Calculated properties

Formula, Symmetry, Case, Functional, Remark, Result
CaAu4Sb2, R-3m, -, HSE, -, formation energy per atom -0.3 eV per atom
Ca2CdIBr5, Cm, -1.2% uniaxial strain along [010], r2SCAN+D3(BJ), -, minimum optical phonon frequency ω_min at the Γ point (imaginary modes negative) 32.23 cm^-1
CsRbAg₂S₂, No. 99, -, vdW-DF2, -, C33 31.36 GPa; C44 7.45 GPa; Poisson's ratio νH in the Hill approximation 0.344; vL (polycrystal) 2.724 km s⁻¹; polycrystalline shear wave velocity 1.327 km s⁻¹; Debye temperature from elastic wave velocities 142.9 K
K2Ca2IBr5, Amm2, -, r²SCAN, -, highest zone-center phonon frequency of the computed cell 213.8 cm^-1; mixing enthalpy with respect to Cmcm KCaBr₃ and Cmcm KCaI₃ 8.935 meV per atom
BeMgCd₂Te₄, No. 111, under biaxial strain of -0.8% in the (001) plane, r²SCAN, -, "elastic strain energy 0.649 meV per atom; average in-plane normal stress (+ tensile, − compressive) -0.419 GPa"
MgTaRh₂, No. 123, -, GGA-PBEsol, -, DOS near EF (about ±0.2 eV) 0.754 states/eV per atom; average vF 3.920 10⁵ m/s; GH 57.93 GPa; isotropic Young's modulus in the Voigt–Reuss–Hill (VRH) scheme 152.0 GPa; C11 194.5 GPa; C12 97.62 GPa
CuAl₂Se₃Br, No. 8, -, r²SCAN, -, "mass per unit volume 4.202 g/cm³; mean NN distance 2.368 Å; cell parameter a 12.94 Å; unit cell dimension b 3.870 Å; c 6.933 Å; ∠(a, c) of the conventional cell 98.53 °"
TeSeO6, R-3, -, TASK, -, calculated direct band gap 1.915 eV
Mg2InN, R-3m, -, GGA-PBEsol, -, formation energy per atom -0.5 eV per atom
Fe2Zn3, P-3m1, -, HSE, -, calculated band gap 0.0 eV
ZrSHCl, No. 160, -, HSE06+D3(BJ), without LO-TO splitting, highest optical phonon frequency at Γ 1423 cm^-1
HfPtS3Te, P3m1, -, PBEsol+SOC, -, DOS near EF (about ±0.2 eV) 0.183 states/eV per atom
ordered Hf₀.₅Zr₀.₅Mo, No. 123, -, OFR2, -, DOS near EF (about ±0.2 eV) 1.655 states/eV per atom; average vF 4.012 10⁵ m/s
YBS3, C2/m, "+2.25% biaxial strain in the (001) plane, other dimensions held", GGA-PBEsol, -, minimum optical phonon frequency ω_min at the Γ point (imaginary modes negative) 102.9 cm^-1
Ba₂AgPO₆, No. 87, -, GGA-PBEsol, -, formation energy per atom -1.9 eV per atom
SrCaAuBi, No. 216, -, LDA, doubtful: the gap is so narrow that the bands may be inverted, direction-averaged hole mass mh (harmonic mean) 0.111 m0
AgSn4, Ccce, -, GGA-PBEsol, -, formation energy per atom 0.0 eV per atom
HgCdSTe, No. 156, -, PET-OMAD-S (machine-learned potential), without LO-TO splitting, highest optical phonon frequency at Γ 237 cm^-1
FeNiZn₂, No. 123, -, HSE, -, formation energy per atom -0.1 eV per atom
BaPt2Ga2, I4/mmm, -, LDA, -, calculated band gap 0.0 eV
PtSeS, P2/m, -, r2SCAN+D3(BJ), -, formation energy per atom -0.5 eV per atom
PbSi3, P3m1, -, PET-MAD-S 1.6 (machine-learned potential), -, average volume per atom 25 Å^3/atom
Cs2RuBrCl5, I4mm, -, MACE-MPA-0 (machine-learned potential), -, average volume per atom 34 Å^3/atom
LiAlC2O6, R-3, -, LDA, -, formation energy per atom -2.3 eV per atom